Simulation summary

Al₂CoTi₂ (R3m, #160) | EAM (force field) | GH 32.99 GPa | VRH-averaged elastic modulus E 88.21 GPa | C11 156.5 GPa | C12 76.24 GPa | C13 54.32 GPa | C33 135.2 GPa
RbIF₆ (R3̄m, #166) | PET-MAD-S 1.6 (machine-learned potential) | lowest ω_opt(Γ) (< 0 if imaginary) -63.32 1/cm
CO2 (P42/mnm), at 4 GPa | DSH | calculated band gap 11.64 eV
CrZnO2 (R-3m) | r2SCAN | lattice parameter a 2.937 Å | unit cell dimension c 18.39 Å | crystallographic density Dx 5.419 g/cm3 | average nearest-neighbour interatomic distance 1.996 Å
Ru₂CuAg₂ (I4/mmm, #139) | SevenNet-0 (machine-learned potential) | C44 0.48 GPa | polycrystalline Poisson's ratio ν (Hill average) 0.466 | longitudinal wave speed cL in a polycrystal 3.683 km s⁻¹ | isotropic aggregate VS 0.927 km s⁻¹ | Debye characteristic temperature from elastic data 127.0 K
Sc5C (R-3m), +3% shear strain between [11-20] and [1-100] | r2SCAN | average nearest-neighbour interatomic distance 2.767 Å | shortest bond length from C to its first coordination sphere 2.263 Å | longest C–neighbour distance in the first coordination sphere 2.295 Å
ordered Ba₀.₅Ca₀.₅Si₂ (P6/mmm, #191) | PBEsol | cell volume per atom 22.0 Å^3/atom
NiSc₅Mg₄ (P4/mmm, #123) | LDA | electronic density of states near the Fermi level (within about 0.2 eV) 1.032 states/eV per atom | GH 27.21 GPa | VRH-averaged elastic modulus E 70.95 GPa | C11 104.4 GPa | C12 32.09 GPa | C13 53.78 GPa
Ti2Cr2C3 (R3m) | PBEsol | magnetic moment per atom 0.03 μ_B/atom
MnC₁₈N₅H₁₆O₄ (P1̄, #2), +4.5% uniaxial strain along [001], other dimensions held | LDA+U (remark: doubtful) | directional harmonic mean hole mass ⟨1/mh*⟩⁻¹ 2.105 m_e
Nb4Mo (R-3m) | PET-OMat-S (machine-learned potential) | C44 43.61 GPa | polycrystalline Poisson's ratio ν (Hill average) 0.438 | longitudinal wave speed cL in a polycrystal 4.972 km s⁻¹ | isotropic aggregate VS 1.653 km s⁻¹ | Debye characteristic temperature from elastic data 214.8 K
CoPtPd2Si5 (P3m1), -1.5% uniaxial strain along [0001] | PET-MAD-S 1.6 (machine-learned potential) | E_strained − E_unstrained 1.436 meV atom⁻¹ | σ (uniaxial, tension positive) -1.633 GPa
Mo₂PbCaO₈ (I4̄, #82) | BEEF-vdW | electron band mass 2.21 m_e
FeLuNO (P4/mmm, #123) | rSCAN | max. atomic spin moment ms 3.589 Bohr magnetons
Nb₃HfBe₈ (Fmmm, #69) | PBEsol | calculated band gap 0.00 eV
barium dititanate (BaTi₂O₅) (C2/m, #12), +2.25% shear strain between [100] and [010] | r2SCAN | average nearest-neighbour interatomic distance 1.956 Å | shortest bond length from O to its first coordination sphere 1.730 Å | longest O–neighbour distance in the first coordination sphere 2.165 Å